Simulation summary

1. Ti2MnIr2PdMg2 (P-4m2): DFT-r2SCAN crystal density 9.441 g/cm³, ⟨dNN⟩ 2.694 Å, a 4.405 Å, cell length c 6.254 Å, average nearest-neighbor distance at the 14-coordinate Mg site 2.880 Å
2. Nb₃VSe₈ (No. 187): r2SCAN+D3(BJ) crystal density 6.113 g/cm³, ⟨dNN⟩ 2.578 Å, a 3.442 Å, cell length c 25.45 Å, average nearest-neighbor distance at the 3-coordinate Se site 2.579 Å
3. BaLaBS₄ (No. 12): DFT-HSE06 crystal density 4.020 g/cm³, ⟨dNN⟩ 2.305 Å, a 14.57 Å, cell parameter along the b axis 6.182 Å, cell length c 7.752 Å, conventional-cell β 100.7 °
4. Cd₄MnS₄Se (No. 82), ferromagnetic (001) planes stacked antiferromagnetically: DFT-r2SCAN crystal density 4.668 g/cm³, ⟨dNN⟩ 2.496 Å
5. CuCr₄AlSe₈ (No. 216), -2% strain applied along the [110] axis: DFT-PBEsol crystal density 5.585 g/cm³, ⟨dNN⟩ 2.415 Å, minimum first-shell distance around Al 2.402 Å, distance from Al to its farthest first-shell neighbor 2.413 Å, average transverse strain 0.642 %
6. MgCoSn (No. 129): DFT-PBEsol crystal density 6.305 g/cm³, ⟨dNN⟩ 2.616 Å, a 4.129 Å, cell length c 6.238 Å, average nearest-neighbor distance at the 4-coordinate Sn site 2.563 Å
7. ordered GeS₀.₈Se₀.₂ (No. 87): DFT-PBEsol crystal density 4.848 g/cm³, ⟨dNN⟩ 2.660 Å, a 8.514 Å, cell length c 5.390 Å, average nearest-neighbor distance at the 6-coordinate Ge site 2.694 Å
8. Zr5Mn3 (P4/mmm): DFT-r2SCAN crystal density 7.219 g/cm³, ⟨dNN⟩ 2.725 Å, a 3.217 Å, cell length c 13.80 Å, mean distance between the Zr site and its first-shell neighbors 3.067 Å
9. W5Ag3 (C2/m): DFT-r2SCAN crystal density 15.78 g/cm³, ⟨dNN⟩ 2.637 Å, a 9.860 Å, cell parameter along the b axis 4.534 Å, cell length c 6.295 Å, conventional-cell β 111.6 °
10. Zr₃Si₂GeN₈ (No. 8), under 10 GPa pressure: DFT-HSE06 crystal density 5.831 g/cm³, ⟨dNN⟩ 1.857 Å, mean distance between the Zr site and its first-shell neighbors 2.166 Å
11. Ba4AgAu2Bi (R3m), R3m order with 50% unlike pairs: DFT-r2SCAN crystal density 7.537 g/cm³, ⟨dNN⟩ 3.461 Å
12. AsF₃ (No. 194): DFT-HSE06 crystal density 5.188 g/cm³, ⟨dNN⟩ 2.079 Å, a 3.892 Å, cell length c 6.437 Å, average nearest-neighbor distance at the 11-coordinate As site 2.369 Å
13. Nb5Mo (Cmmm): DFT-r2SCAN crystal density 8.844 g/cm³, ⟨dNN⟩ 2.806 Å, a 4.622 Å, cell parameter along the b axis 13.93 Å, cell length c 3.270 Å, average nearest-neighbor distance at the 8-coordinate Mo site 2.806 Å
14. C₁₄H₂₆PdO₆ (No. 2): r2SCAN+rVV10 crystal density 1.666 g/cm³, ⟨dNN⟩ 1.131 Å, a 5.251 Å, cell parameter along the b axis 9.047 Å, cell length c 9.276 Å, average nearest-neighbor distance at the 6-coordinate Pd site 2.283 Å
15. ordered SrInAs₀.₂₅P₀.₇₅ (No. 6): DFT-r2SCAN crystal density 4.799 g/cm³, ⟨dNN⟩ 2.778 Å, a 7.540 Å, cell parameter along the b axis 4.819 Å, cell length c 9.310 Å, conventional-cell β 90.42 °
16. UTi₂ (No. 227): DFT-PBEsol crystal density 10.43 g/cm³, ⟨dNN⟩ 2.811 Å, a 7.519 Å, average nearest-neighbor distance at the 6-coordinate Ti site 2.659 Å